unsupported 4-cation-layer (001) slab cleaved from ferroelectric o-HfO2 (Pca21), polar axis c, with 1 × (F⁻ added on the positive face and O replaced by F on the negative face) per 26 Å² cell by r²SCAN+rVV10 (remark: not checked against measurements) -> change from the bulk in the spacing between cation layers 1 and 2 (counted from the polarization's positive face) -5.6 %, change from the bulk in the spacing between cation layers 2 and 3 (counted from the polarization's positive face) -0.1 %, change from the bulk in the spacing between cation layers 3 and 4 (counted from the polarization's positive face) -1.5 %
a free-standing (001) film of 4 cation layers cut from polar orthorhombic (Pca21) ZrO2, polar axis c, with 1 × (OH⁻ added on the positive face and H⁺ added on the negative face) per 27 Å² cell by r²SCAN+rVV10 (remark: not checked against measurements) -> change from the bulk in the spacing between cation layers 1 and 2 (counted from the polarization's positive face) -4.1 %, change from the bulk in the spacing between cation layers 2 and 3 (counted from the polarization's positive face) 0.1 %, change from the bulk in the spacing between cation layers 3 and 4 (counted from the polarization's positive face) -1.8 %
M-phase (P21/c) Hf0.5Zr0.5O2 (001) film with 4 layers of metal ions and vacuum on both sides, Hf and Zr in alternate planes, with 2 H2O taken up on each face per 27 Å² cell by r²SCAN+rVV10 (remark: not checked against measurements; sensitive to the arrangement of H) -> change from the bulk in the spacing between cation layers 1 and 2 (counted from the face with the higher vacuum level) 1.2 %, change from the bulk in the spacing between cation layers 2 and 3 (counted from the face with the higher vacuum level) 0.2 %, change from the bulk in the spacing between cation layers 3 and 4 (counted from the face with the higher vacuum level) 1.1 %